Calculated properties

HISS gives an interstitial C atom close to the interface between Al2O3 and 4H-SiC(0001) (0.6 Å into the amorphous Al2O3 from interface 2, the C face, (000-1), of 4H-SiC against Al2O3, bonded to 1 C + 1 O at charge +2, bonded to 1 Al + 1 C + 1 O at charge -4, Fermi level at the VBM of 4H-SiC, against graphite) (remark: one site in one model; includes a wider rearrangement of the stack; not converged with the cell's size; not checked against measurements) an E^f (q = -2) of 4.76 eV, an E^f (q = -3) of 7.10 eV and an E^f (q = -4) of 9.00 eV. rev-vdW-DF2//r2SCAN+rVV10 predicts that clean Si0.5Ge0.5(100)-p(2×2) with asymmetric dimers after uptake of 1.6 H/nm² (cell area 1.23 nm²) (remark: one random arrangement of the alloy; r2SCAN+rVV10 missed its lab check on level shifts) has a vacuum level shift relative to the unmodified surface, referenced to the electrostatic potential deep in the slab of -0.04 eV. DD-r2SCAN predicts that C on Al's site in wurtzite AlN (space group P63mc) (net spin 1 μB at charge 0 and 0 μB at charge -1) (remark: such barriers missed their lab check, and real ones can be far lower) has a classical thermal barrier for electron capture from the 1D configuration-coordinate model, starting charge state 0 of 0.02 eV, a Marcus barrier height for electron trapping at the defect with charge 0 of 0.01 eV and a hole capture barrier from Marcus theory (initial charge state -1) of 1.15 eV. RPBE on r2SCAN geometries predicts that dissolved K in MoSi2 (space group I4/mmm) (rich limits set by the pure elements or spontaneous vacancies, ignoring other compounds) (remark: the same calculation in r2SCAN missed its lab check; may not be converged with the cell's size; this route is in doubt) has an activation energy for Si-vacancy-mediated diffusion at equilibrium under Mo-rich conditions, referenced to the most stable site of 1.73 eV and a Q (V_Si mechanism, equilibrium, Si-rich, from the most stable site) of 2.42 eV. optB86b-vdW predicts that a stack of α-In2Se3 (fourfold side up), α-In2Se3 (fourfold side down) and α-In2Se3 (fourfold side down) (bottom to top) in AcBbA CbBaC AbBcA stacking (sites lettered from the bottom, anions in capitals) (remark: not checked against measurements; rough, as the gap is nearly or fully closed; sensitive to the choice of valence shells) has a binding energy per interface between layers of 19.70 meV/Å^2. r2SCAN on r2SCAN+rVV10 geometries predicts that a surface O atom (bonded to H and 2 Hf; donating an H bond to O; 0.3 Å below the adsorbate-free surface's top heavy atom) beside the adsorbed product of the step O-H* + (O)2HfCl2* → (O)3HfCl* + HCl (earlier: HfCl4 binds at O-H and loses Cl as HCl, then the grafted group loses Cl as HCl to another O-H) on (001)-oriented monoclinic HfO2 after surface hydroxylation (7.6 × 10¹⁴ OH/cm² in bridging sites) (areal coverage of 0.95 per square nanometer) (remark: the product may have lower forms) has a Bader charge on O in the ground state of -1.34 e and a Bader charge on O in the core-hole state, including the charge of the hole of -0.82 e. TASK gives an As vacancy with added 2 F near the interface of Al2O3 on As-terminated GaAs(001) (0.7 Å into the GaAs from interface 1, the upper As-terminated (001) face of GaAs against Al2O3) (remark: one site in one model; a metastable level in HSE06; the same calculation in HSE06 missed its lab check) a 0/-1 trap level above the GaAs valence band edge of 0.53 eV. LAK on r2SCAN geometries gives an O atom (neighbours Zn at 1.92 Å (which has 4 O), Zn at 1.94 Å (4 O), Zn at 1.98 Å (4 O); 2.41 Å from the defect) at interstitial H (charge -1; as H on metal; nearest metals Zn at 1.7 Å, Zn at 1.7 Å, Zn at 2.2 Å, Zn at 2.8 Å and Zn at 3.4 Å) in amorphous oxide of Ga and Zn in the atomic ratio 1:5 (remark: such values missed their lab check; a learned potential made the glass; usually not the lowest form at this charge) a nuclear quadrupole coupling constant C_Q of ¹⁷O of -2.88 MHz and an electric-field-gradient (EFG) asymmetry η of 0.25. r2SCAN+rVV10 predicts that single Zr atom on freestanding GaS monolayer with one S vacancy in the top S layer (remark: this method missed its lab check; may not be converged) has an ETS − E_free atom for penetration through the sheet of -3.28 eV, a transition-state energy for passing through the sheet, relative to bulk Zr of 2.68 eV and a saddle-point energy for permeation through the sheet, relative to an adatom on the pristine sheet of -0.27 eV. r2SCAN+rVV10 gives the band of the antisymmetric Ru-N stretch of N bonded to C and three Ru (2 modes per cell) at the reacting site after the step NMe2* → NMe* + CH3* (earlier: NMe2 is adsorbed alone) on bare Ru(0001) (1.0 nm² cell) (remark: such values missed their lab check in r2SCAN+rVV10; the product may have lower forms) an intensity-weighted mean harmonic frequency of 480 cm-1 and a vibrational wavenumber in the harmonic approximation with hydrogen exchanged for deuterium of 461 cm-1. DFT-r2SCAN gives migration of the Ge interstitial in Mo3Si (space group Pm-3n) (remark: not checked against measurements; a lower path may be missing) a barrier to long-range 3D migration of 1.15 eV and a formation energy of the highest transition state for Ge migration, referenced to bulk Ge of 7.71 eV. DFT-r2SCAN predicts that an ordered substitutional alloy with Sn occupying 1/8 of the Ge sites in Ge (space group Fd-3m) (Ge7Sn (P-43m), uncharged cell, pure shear stress on (111) along [11-2], other stresses zero) has a ΔV/V0 at shear strain γ = 21% of -0.7 %, a ΔV/V0 at shear strain γ = 24.5% of -1.3 %, a ΔV/V0 at shear strain γ = 28% of -1.8 %, a ΔV/V0 at shear strain γ = 31.5% of -2.3 % and a ΔV/V0 at shear strain γ = 35% of -3.1 %. r2SCAN+rVV10 gives a free-standing (001) film of 6 cation layers cut from polar orthorhombic (Pca21) ZrO2 (polar axis c, 1×2 cell, with 2 × (OH⁻ added on the positive face and H⁺ added on the negative face), doped with 2 Dy for Zr and 1 O vacancy per 53 Å² cell, dopants in the middle layers) (remark: not checked against measurements; the doped film is only metastable) a mean effective coordination number (ECoN) of Dy of 5.8, an average nearest-neighbor bond length of Dy of 2.246 angstrom, an average atoms-in-molecules (AIM) charge on dysprosium of 2.09 e, a nearest-neighbor Dy–Dy distance of 3.43 angstrom, a shortest Dy–V_O distance of 1.97 angstrom and a mean Δ(bond vector) far from dopants of 0.15 angstrom. DFT-HSE06 gives a Ga vacancy near the interface of Si3N4 on polar Al0.25Ga0.75N (3.9 Å into the Al0.25Ga0.75N from interface 2 (N-face (000-1) Al0.25Ga0.75N against Si3N4), site bonded to 4 N) (remark: one site in one model; the defect moves or rebonds away from this site) an integrated spin density in charge state +4 of 1 μB, a shortest distance between N atoms on opposite sides of the vacancy, charge state +4 of 1.26 angstrom and a Hirshfeld spin on the main spin-bearing atom, N, q = +4 of 0.72 μB. HSE06 on r2SCAN geometries predicts that a Ga atom (bonded to 4 O at 1.82 to 1.87 Å) in amorphous oxide of Ga and Zn in the atomic ratio 1:1 (undefected host, quenched structure no. 3) (remark: such values missed their lab check; a learned potential made the glass; the sign means little, as η is near 1) has a C_Q(⁷¹Ga) of 12.6 MHz. PW6B95-D3(BJ)//ωB97X-D3(BJ) gives the reaction of SiHCl3 with CH3CH2OH to form SiCl3OCH2CH3 and H2 in the gas phase (remark: the same calculation in ωB97M-V missed its lab check on activation energies) an enthalpy of the singlet transition state relative to the separated reactants at 298 K of 107.6 kJ mol⁻¹.